Computed values

θ-alumina, hydrogen interstitial defect, total spin moment of 1 μB in the 0 charge state and 0 μB in the -1 charge state
functional: HISS
remark: one charge is never the lowest (negative U); such values missed their lab check
relaxation energy (charge 0, from the geometry of charge -1): 2.36 eV
Huang Rhys factor (charge 0, from the geometry of charge -1): 29
effective phonon energy (charge 0, along the 0/-1 configuration coordinate): 77 meV
relaxation energy (charge -1, from the geometry of charge 0): 2.98 eV
Huang Rhys factor (charge -1, from the geometry of charge 0): 33
effective phonon energy (charge -1, along the 0/-1 configuration coordinate): 90 meV

wurtzite gallium nitride, boron incorporated on the gallium sublattice adjacent to calcium incorporated on the gallium sublattice, total spin moment of 1 μB in the 0 charge state and 0 μB in the -1 charge state
functional: HSE06 hybrid DFT
remark: such values missed their lab check
relaxation energy (charge 0, from the geometry of charge -1): 0.70 eV
Huang Rhys factor (charge 0, from the geometry of charge -1): 19
effective phonon energy (charge 0, along the 0/-1 configuration coordinate): 32 meV
relaxation energy (charge -1, from the geometry of charge 0): 0.76 eV
Huang Rhys factor (charge -1, from the geometry of charge 0): 21
effective phonon energy (charge -1, along the 0/-1 configuration coordinate): 33 meV

hexagonal La2O3 in P-3m1, F on O's site, on the O site with 6 La neighbours at a mean 2.73 Å, net spin 1 μB at charge 0 and 0 μB at charge -1, in a metastable form at charge -1
functional: HSE06 hybrid DFT
remark: such values missed their lab check
relaxation energy (charge 0, from the geometry of charge -1): 0.73 eV
Huang Rhys factor (charge 0, from the geometry of charge -1): 23
effective phonon energy (charge 0, along the 0/-1 configuration coordinate): 23 meV
effective phonon energy (charge -1, along the 0/-1 configuration coordinate): 22 meV

sphalerite-type cadmium telluride, nickel incorporated on the cadmium sublattice, total spin moment of 2 μB in the 0 charge state and 1 μB in the -1 charge state
functional: HISS
remark: such values missed their lab check
relaxation energy (charge 0, from the geometry of charge -1): 0.17 eV
Huang Rhys factor (charge 0, from the geometry of charge -1): 15
effective phonon energy (charge 0, along the 0/-1 configuration coordinate): 10 meV
relaxation energy (charge -1, from the geometry of charge 0): 0.17 eV
Huang Rhys factor (charge -1, from the geometry of charge 0): 14
effective phonon energy (charge -1, along the 0/-1 configuration coordinate): 10 meV

zinc-blende gallium arsenide in F4̄3m, potassium incorporated on the gallium sublattice
functional: HSE06 hybrid DFT
remark: a charge may not be stable; unreliable, as a larger cell changes the relaxation energy greatly
relaxation energy (hole capture at charge -2): 0.36 eV

beta-gallium oxide, hafnium incorporated on the gallium sublattice adjacent to the oxygen vacancy, on a 6-coordinated Ga (⟨Ga–O⟩ = 2.00 Å) and a 4-coordinated O (⟨O–Ga⟩ = 2.01 Å), M = 1 μB (q = +2) and 0 μB (q = +1), metastable structure at q = +2, +1
functional: r2SCAN meta-GGA
remark: one charge is never the lowest (negative U); the pair isn't bound at some charges; such values missed their lab check
relaxation energy (charge +2, from the geometry of charge +1): 1.11 eV
Huang Rhys factor (charge +2, from the geometry of charge +1): 41
effective phonon energy (charge +2, along the +2/+1 configuration coordinate): 22 meV
relaxation energy (charge +1, from the geometry of charge +2): 1.11 eV
Huang Rhys factor (charge +1, from the geometry of charge +2): 36
effective phonon energy (charge +1, along the +2/+1 configuration coordinate): 25 meV

HZO (HfZrO₄) in Pc, magnesium incorporated on the hafnium sublattice adjacent to a hydrogen interstitial defect, total spin moment of 1 μB in the -2 charge state and 0 μB in the -3 charge state
functional: HISS
remark: one charge is never the lowest (negative U); the pair isn't bound at some charges; from an extrapolated curve; such values missed their lab check
relaxation energy (charge -3, from the geometry of charge -2): 3.50 eV

zinc-blende aluminum arsenide in F4̄3m, chromium incorporated on the aluminum sublattice, total spin moment of 2 μB in the +1 charge state and 3 μB in the 0 charge state
functional: HISS
remark: may be a broken-symmetry spin state; such values missed their lab check
relaxation energy (charge +1, from the geometry of charge 0): 0.18 eV
Huang Rhys factor (charge +1, from the geometry of charge 0): 11
effective phonon energy (charge +1, along the +1/0 configuration coordinate): 16 meV
relaxation energy (charge 0, from the geometry of charge +1): 0.19 eV
Huang Rhys factor (charge 0, from the geometry of charge +1): 11
effective phonon energy (charge 0, along the +1/0 configuration coordinate): 16 meV

wurtzite AlN in P63mc, interstitial N, net spin 0 μB at charge +3 and 1 μB at charge +2
functional: r2SCAN meta-GGA
remark: one charge would lose its carrier to a band; such values missed their lab check
relaxation energy (charge +3, from the geometry of charge +2): 0.73 eV
relaxation energy (charge +2, from the geometry of charge +3): 1.51 eV

cubic diamond (carbon), substitutional magnesium adjacent to a monovacancy, total spin moment of 2 μB in the -2 charge state and 1 μB in the -3 charge state
functional: HISS
remark: an unsure charge correction; such values missed their lab check
relaxation energy (charge -2, from the geometry of charge -3): 0.10 eV
Huang Rhys factor (charge -2, from the geometry of charge -3): 1.5
effective phonon energy (charge -2, along the -2/-3 configuration coordinate): 69 meV
relaxation energy (charge -3, from the geometry of charge -2): 0.15 eV
Huang Rhys factor (charge -3, from the geometry of charge -2): 1.9
effective phonon energy (charge -3, along the -2/-3 configuration coordinate): 78 meV

beta-silicon nitride in P6₃/m, boron incorporated on the silicon sublattice adjacent to the nitrogen vacancy, 3-coordinate N site, mean N–Si bond length 1.73 Å, spin-only moments 0 μB (charge 0) and 1 μB (charge -1)
functional: HSE06 hybrid DFT
remark: one charge is never the lowest (negative U); such values missed their lab check
relaxation energy (charge 0, from the geometry of charge -1): 0.87 eV
Huang Rhys factor (charge 0, from the geometry of charge -1): 17
effective phonon energy (charge 0, along the 0/-1 configuration coordinate): 43 meV
relaxation energy (charge -1, from the geometry of charge 0): 0.78 eV
Huang Rhys factor (charge -1, from the geometry of charge 0): 16
effective phonon energy (charge -1, along the 0/-1 configuration coordinate): 41 meV

4H-silicon carbide in P6₃mc, hydrogen interstitial defect adjacent to an oxygen interstitial defect, spin state with total moment 1 μB for defect charge 0 and 0 μB for defect charge -1, metastable form of the defect at charge -1
functional: r2SCAN meta-GGA
remark: one charge is never the lowest (negative U); one charge would lose its carrier to a band; from an extrapolated curve; such values missed their lab check
relaxation energy (charge -1, from the geometry of charge 0): 0.35 eV
Huang Rhys factor (charge -1, from the geometry of charge 0): 8.1

cubic yttrium oxide, bismuth incorporated on the yttrium sublattice, 6-fold O-coordinated Y site, mean distance 2.28 Å, total magnetic moment 0 μB for q = -2 and 1 μB for q = -3, metastable configuration for q = -3
functional: r2SCAN meta-GGA
remark: one charge is never the lowest (negative U); one charge would lose its carrier to a band; such values missed their lab check
relaxation energy (charge -2, from the geometry of charge -3): 1.45 eV
Huang Rhys factor (charge -2, from the geometry of charge -3): 59
effective phonon energy (charge -2, along the -2/-3 configuration coordinate): 21 meV
effective phonon energy (charge -3, along the -2/-3 configuration coordinate): 18 meV

IGZO (InGaZnO₄) in P2/m, hafnium incorporated on the indium sublattice adjacent to an oxygen self-interstitial, cation-ordered model, 6-fold O-coordinated In site, mean neighbour distance 2.19 Å, spin moment 0 μB at charge +1 and 1 μB at charge 0, higher-energy local minimum at charge +1
functional: HSE06 hybrid DFT
remark: a lower electronic state was found; one charge is never the lowest (negative U); such values missed their lab check
relaxation energy (charge +1, from the geometry of charge 0): 2.63 eV
Huang Rhys factor (charge +1, from the geometry of charge 0): 50
effective phonon energy (charge +1, along the +1/0 configuration coordinate): 52 meV
effective phonon energy (charge 0, along the +1/0 configuration coordinate): 34 meV

rutile TiO2 in P42/mnm, Mg on Ti's site, net spin 1 μB at charge -1 and 0 μB at charge -2
functional: HISS
remark: one charge is never the lowest (negative U); depends on the cell's size; from an extrapolated curve; such values missed their lab check
relaxation energy (charge -1, from the geometry of charge -2): 1.63 eV
Huang Rhys factor (charge -1, from the geometry of charge -2): 40

cubic BAs in F-43m, interstitial H, net spin 1 μB at charge 0 and 0 μB at charge -1, in a metastable form at charge -1
functional: HISS
remark: such values missed their lab check
relaxation energy (charge 0, from the geometry of charge -1): 0.22 eV
Huang Rhys factor (charge 0, from the geometry of charge -1): 9.5
effective phonon energy (charge 0, along the 0/-1 configuration coordinate): 23 meV
relaxation energy (charge -1, from the geometry of charge 0): 0.17 eV
Huang Rhys factor (charge -1, from the geometry of charge 0): 8.7
effective phonon energy (charge -1, along the 0/-1 configuration coordinate): 20 meV